DFT results

According to ωB97X-D3(BJ), the product complex of the gas-phase ligand exchange Rh(hfac)(CO)2 + BH3 → RhH(CO)2 + BH2OC(CF3)(CHC(CF3)(O)) (singlet; hfac: hexafluoroacetylacetonate) has a d(Rh–O) for the bond broken by the reaction of 2.91 Å, a Mayer bond order of the Rh–O bond broken in the reaction of 0.09, a d(B–H) for the bond broken by the reaction of 4.99 Å, a Mayer bond order of the B–H bond broken in the reaction of 0.00, a separation of the rhodium and hydrogen atoms between which the reaction forms a bond of 1.57 Å and a Mayer bond order of the Rh–H bond formed in the reaction of 0.85. At the ωB97X-D3(BJ) level, the product complex of the gas-phase ligand exchange Rh(acac)(cod) + SiH3N(CH3)2 → Rh(N(CH3)2)(cod) + SiH3OC(CH3)(CHC(CH3)(O)) (singlet; acac: acetylacetonate, cod: 1,5-cyclooctadiene) shows a d(Rh–O) for the bond broken by the reaction of 3.90 Å, a Mayer bond order of the Rh–O bond broken in the reaction of 0.00, a d(Si–N) for the bond broken by the reaction of 1.85 Å, a Mayer bond order of the Si–N bond broken in the reaction of 0.80, a separation of the rhodium and nitrogen atoms between which the reaction forms a bond of 2.15 Å and a Mayer bond order of the Rh–N bond formed in the reaction of 0.32. At the ωB97X-D3(BJ) level, the transition state of the gas-phase ligand exchange Rh(C2H4)2(acac) + Si2H6 → RhH(C2H4)2 + CH3C(O)CHC(CH3)OSiH2SiH3 (singlet path; acac: acetylacetonate) shows a breaking Rh–O bond length of 2.11 Å, a Mayer bond index of the breaking Rh···O bond of 0.39, a breaking Si–H bond length of 1.59 Å, a Mayer bond index of the breaking Si···H bond of 0.59, a distance between the Rh and H atoms of the bond being made of 1.73 Å and a Mayer bond order between the bond-forming Rh and H atoms of 0.35.